Simulation summary

- Tl2MnU2Se6 (C2/m): r2SCAN+rVV10 spin polarisation of current 100 %
- K4Pa3UN8 (R-3m): r2SCAN shifted to the HSE06 gap refractive index at 589 nm (across c) 2.45, refractive index at 589 nm (along c) 2.08